{"compound": "gaseous Ir(CO)", "system": "name: carbonyliridium", "method": "ωB97M-V//ωB97X-D3(BJ)", "change in the cation's energy on relaxing from the neutral's geometry [eV]": -0.13, "change in the anion's energy on relaxing from the neutral's geometry [eV]": -0.11}
{"compound": "amorphous InGaO_x (In/Ga = 1/1)", "system": "O atom (bonded to 4 In; 3.24 Å from the defect) at an O vacancy holding one H (charge -1; as H on metal; the missing O was bonded to 3 In; nearest metals In at 1.6 Å, In at 2.1 Å, Ga at 3.1 Å, In at 3.5 Å and In at 3.6 Å)", "method": "LAK on r2SCAN geometries", "remark": "such values missed their lab check; a learned potential made the glass; it may ionize in a larger cell; metals trap two of the electrons, and in HSE06 such forms are almost never as stable as charge +1", "quadrupole coupling C_Q of ¹⁷O [MHz]": 2.09}
{"compound": "CF4 on OH-terminated 4H-SiC(0001), all top-layer Si dangling bonds capped by OH", "system": "coverage 1.02 × 10¹⁴ cm⁻², molecular state", "method": "r2SCAN+rVV10", "remark": "an idealized termination", "deformation energy of the surface [eV]": 0.00, "deformation energy of the adsorbate [eV]": 0.00, "interaction energy of the deformed adsorbate and surface [eV]": -0.23, "nonlocal dispersion term of the adsorption energy [eV]": -0.15, "zero-point energy change on adsorption [eV]": 0.01, "highest harmonic wavenumber of the adsorbate [cm-1]": 1239}
{"compound": "clean TiN(100) surface", "system": "reaction Ru(chd)(CO)3 → C9H7O3Ru* + H* (by C-H scission, on the surface's metal atoms; Ru(chd)(CO)3 = tricarbonyl(1,3-cyclohexadiene)ruthenium) at a full inhibitor layer of bis(dimethylamino)dimethylsilane (bound by SiMe2(NMe2)2 → SiC4H12N* + C2H6N*; 1.1 per nm²), less one molecule per cell,, 1.78 nm² supercell", "method": "r2SCAN+rVV10", "remark": "not checked against measurements; other bonds change too", "reaction energy (from the separated reactants to the adsorbed products) [eV]": -0.29}
{"compound": "(101) surface of α-cristobalite SiO2 with 4.9 single Si-OH groups per nm²", "system": "aniline adsorbed, 1.63 nm² supercell", "method": "HSE06-D3(BJ)//r2SCAN+rVV10", "remark": "not checked against measurements", "molecular adsorption energy (negative if bound) [eV]": -0.91}
{"compound": "alpha-Al2O3", "space_group": "R-3c", "system": "Au_i defect, defect charge of +1", "method": "r²SCAN", "Bader charge of O (one atom 3.3 Å from the defect's centre) [e]": -1.69, "Bader charge of O (one atom 3.4 Å from the defect's centre) [e]": -1.51, "Bader charge of Al (one atom 3.8 Å from the defect's centre) [e]": 2.51, "Bader charge of O (one atom 4.0 Å from the defect's centre) [e]": -1.67}
{"compound": "m-HfO2", "system": "v_O–v_O center, charge state +1, total spin 1/2, O sites with CN = 4 (avg. O–Hf 2.20 Å) and CN = 3 (avg. 2.08 Å), point group ≈ C1", "method": "r2SCAN on HSE06 geometries", "net spin on all the Hf atoms [electrons]": 0.71, "net spin on all the O atoms [electrons]": 0.29}
{"compound": "monoclinic Ga2O3", "system": "vacancy on the O sublattice, O site (CN = 3, shared by two Ga tetrahedra), charge-neutral, 1x10^20 defects per cm³", "method": "HSE06 (partly with r2SCAN force constants) + T-matrix and Boltzmann transport", "remark": "the same calculation in r2SCAN missed its lab check; the longest shear waves are probably too slow; a lower structure may have been missed; this charge state may not be the stable one", "mean phonon-defect scattering rate (1 THz) [ns⁻¹]": 0.15}
{"compound": "NbSi2", "space_group": "P6222", "system": "0.2 at.% Si-rich", "method": "RPBE + dilute-defect thermodynamics", "remark": "the same calculation in r2SCAN missed its lab check on diffusion in compounds; a lower path may exist", "effective activation energy at 300 °C of diffusion by the Nb vacancy, formation plus migration (along c) [eV]": 4.70, "effective activation energy at 300 °C of diffusion by the Si antisite-vacancy pair, formation plus migration (along c) [eV]": 3.73, "effective activation energy at 300 °C of diffusion by the divacancy, formation plus migration (along c) [eV]": 5.57}
{"compound": "Ti(C2H5)Cl3 adsorbed on an aluminum-terminated γ-TiAl(110) slab", "method": "optB88-vdW//rev-vdW-DF2", "remark": "the same calculation in rev-vdW-DF2 missed its lab check", "formation energy (against Ti(s), CH4(g), HCl(g) and H2(g)) [eV]": -4.86}
{"compound": "AlCpCl adsorbed on Al-terminated Al3Ti(110)", "method": "r2SCAN+rVV10//rev-vdW-DF2", "remark": "the same calculation in rev-vdW-DF2 missed its lab check", "formation energy (against Al(s), CH4(g), HCl(g) and H2(g)) [eV]": 3.75}
{"compound": "clean (110) surface of molybdenum", "system": "reaction [C5H7O2]* + Mo(NtBu)2(NMe2)2 → NMe2* + [C5H7O2]Mo(NtBu)2(NMe2)* (Mo(NtBu)2(NMe2)2 = bis(tert-butylimido)bis(dimethylamido)molybdenum) at a full inhibitor layer of acetylacetone (enol) (bound by Hacac → C5H7O2* + ½ H2; 3.3 per nm²), less one molecule per cell,, 1.54 nm² surface unit cell, gas-phase pressure of 10 Pa", "method": "transition-state theory on r2SCAN+rVV10", "remark": "not checked against measurements; from a constrained structure, not a true saddle; the product can fall back, so it assumes a further step that takes 1 s; with estimated vibrations", "log10 of the net rate per site in s⁻¹, ignoring competing reactions (150 °C)": -19.0, "log10 of the net rate per site in s⁻¹, ignoring competing reactions (250 °C)": -19.0, "log10 of the net rate per site in s⁻¹, ignoring competing reactions (350 °C)": -19.1}
{"compound": "gaseous SO3", "system": "name: sulfur trioxide", "method": "binary-encounter-Bethe (BEB) theory on Hartree-Fock orbitals with an ωB97M-V threshold", "remark": "not checked against measurements", "electron-impact ionization rate coefficient (Maxwellian electrons, kT = 2 eV) [m³/s]": 1.8e-17, "electron-impact ionization rate coefficient (Maxwellian electrons, kT = 3 eV) [m³/s]": 2.7e-16, "electron-impact ionization rate coefficient (Maxwellian electrons, kT = 5 eV) [m³/s]": 3e-15, "electron-impact ionization rate coefficient (Maxwellian electrons, kT = 10 eV) [m³/s]": 2.4e-14}
{"compound": "SrTiO3 in its perovskite form", "system": "(110) film at -3% biaxial strain, space group Imm2, pseudocubic axes a ≤ b", "method": "PBEsol on r2SCAN+rVV10 geometries", "remark": "this method missed its lab check", "optical permittivity along a": 6.32, "optical permittivity along b": 6.32, "optical permittivity along c": 6.32}
{"compound": "isobutane adsorbed on bare Cu(111)", "system": "coverage 1.14 per nm², intact", "method": "r2SCAN+rVV10", "net Bader charge on the adsorbate [e]": -0.03, "work function change on adsorption [eV]": -0.43}
{"compound": "Si(100)-(2×1) with coadsorbed NH2 and H (one pair per dimer, all NH2 along one edge of the dimer row)", "system": "band of the rock of NH2 bonded to Si (4 modes per cell), cell area 1.2 nm²", "method": "GGA-PBEsol", "remark": "not checked against measurements; rough, from few k-points", "infrared intensity (per cell, summed over both in-plane directions) [km/mol]": 400}